Simulation summary

formula & case & method & remark & result \\
\hline
a 2-atom Re cluster on bare β-Mo2N(001) & lowest flat-lying form & DFT (PBEsol) & - & shortest Re-Re distance within the cluster 2.43 Å; shortest distance to a surface N atom 1.94 Å; net Bader charge on the cluster -0.33 e; net Hirshfeld spin moment on the cluster 0.7 μB; adhesion energy against the free cluster frozen in this shape (positive if bound) 9.50 eV \\
Re_5/ZrN(100) (clean surface) & lowest flat-lying form & r2SCAN+rVV10 & the flat form isn't level & shortest Re-Re distance within the cluster 2.36 Å; shortest distance to a surface N atom 2.01 Å; net Bader charge on the cluster -1.17 e; net Hirshfeld spin moment on the cluster 1.8 μB; adhesion energy against the free cluster frozen in this shape (positive if bound) 14.10 eV \\
Re_3/RuO2(110) (clean surface) & lowest form found, including any reaction with the surface & DFT (PBEsol) & it reacts with the surface, and a lower structure may well be missing; the slab's magnetism may be an artefact & shortest Re-Re distance within the cluster 2.41 Å; shortest distance to a surface O atom 1.77 Å; net Bader charge on the cluster 3.59 e; net Hirshfeld spin moment on the cluster 0.0 μB; adhesion energy against the free cluster frozen in this shape (positive if bound) 17.61 eV \\